* tetragonal NiFe2Ru (110) (space group P4/mmm), slab thickness = 6.3 Å: DFT (PBEsol) magnetic moment per atom 1.37 μB per atom
* NiAs-type MnSb (10-10), slab thickness = 10.6 Å: DFT (PBE) magnetic moment per atom 1.66 μB per atom
* rhombohedral NiMnTe2 (space group R-3m): DFT (PBEsol) magnetic moment per atom 0.83 μB per atom
* tetragonal Pd3Rh2Fe5 (space group P4/mmm): PW91 magnetic moment per atom 1.73 μB per atom
* monoclinic Co3Se4 (001), slab thickness = 5.4 Å: DFT (PBE) magnetic moment per atom 0.19 μB per atom
* quaternary Heusler AlCoFeV (110), slab thickness = 6.0 Å: r2SCAN meta-GGA (remark: doubtful) magnetic moment per atom 0.36 μB per atom
* monoclinic MnTaGe4 (space group C2/m): DFT-LDA magnetic moment per atom 0.14 μB per atom
* hexagonal Co3Ge2 (space group P-6m2): DFT (PBEsol) magnetic moment per atom 0.38 μB per atom
* orthorhombic CoMnAs (100) (space group Pmm2), slab thickness = 5.3 Å: DFT (PBEsol) magnetic moment per atom 1.43 μB per atom
* trigonal NiMgKO6I (11-20) (space group P312), slab thickness = 10.4 Å: r2SCAN meta-GGA (remark: doubtful: two programs disagree under PBEsol) magnetic moment per atom 0.10 μB per atom
* Heusler SnCo2Ti (110) (space group Fm-3m), slab thickness = 4.3 Å: DFT-LDA magnetic moment per atom 0.00 μB per atom
* monoclinic NbFeO2Se2 (space group P2/m): DFT-LDA magnetic moment per atom 0.53 μB per atom
* tetragonal Zn6Co2FeMnBe6 (space group I-42m): DFT (PBE) magnetic moment per atom 0.24 μB per atom
* CoFe3 (space group P4/mmm), (110) surface, 4.0 Å film: DFT (PBEsol) magnetic moment per atom 2.40 μB per atom
* ScFeRh (space group Imma): MS2 magnetic moment per atom 0.78 μB per atom
* rhombohedral TiMnSe3 (space group R3m): rev-vdW-DF2 (remark: not the ground state) magnetic moment per atom 0.92 μB per atom
* cubic Ni3ZnO4 (space group Pm-3m): DFT (PBE) (remark: not the ground state) magnetic moment per atom 0.59 μB per atom
* monoclinic SnVSe4 (space group C2/m), freestanding sheet, 1L: r²SCAN+rVV10 magnetic moment per atom 0.18 μB per atom
* L12 FePd3 (111) (space group Pm-3m), slab thickness = 8.8 Å: LDA (VWN) magnetic moment per atom 1.05 μB per atom
* hexagonal MnTe (10-10), slab thickness = 14.6 Å: DFT (PBE) (remark: not the ground state) magnetic moment per atom 2.06 μB per atom
* FeNiAl2 (space group Fm-3m): DFT (PBEsol) magnetic moment per atom 0.00 μB per atom
* tetragonal NiPdCo (110) (space group I4mm), slab thickness = 5.5 Å: DFT (PBEsol) magnetic moment per atom 0.99 μB per atom
* L12 Pt3Fe (space group Pm-3m), (111) surface, 6.7 Å film: vdW-DF-cx (remark: not the ground state) magnetic moment per atom 1.05 μB per atom
* Co (space group Fm-3m): DFT-LDA magnetic moment per atom 1.66 μB per atom [experiment: saturation moment per atom = 1.7 μB (close-packed cubic)]
* rhombohedral CrCuS2 (space group R3m): PBEsol+U magnetic moment per atom 0.75 μB per atom
* corundum V2O3 (0001) (space group R-3c), slab thickness = 4.7 Å: DFT (PBEsol) magnetic moment per atom 0.78 μB per atom
* TaMn2Al (space group Fm-3m), (110) surface, 8.4 Å film: DFT (PBEsol) magnetic moment per atom 0.75 μB per atom
* orthorhombic Fe3Mo3Ge2 (space group Pmmm): DFT (PBEsol) magnetic moment per atom 0.74 μB per atom
* tetragonal ordered W0.5Mo0.5VO5 (space group P-4), freestanding sheet, 2L: vdW-DF-C09 magnetic moment per atom 0.14 μB per atom
* orthorhombic VWNb2O8 (space group Cmm2): HSE03 (remark: not the ground state) magnetic moment per atom 0.24 μB per atom
* hexagonal MoMnN2 (space group P6_3/mmc): DFT-LDA magnetic moment per atom 0.53 μB per atom
* tetragonal PdPtFe2 (100) (space group I4/mmm), slab thickness = 7.6 Å: DFT (PBEsol) magnetic moment per atom 1.70 μB per atom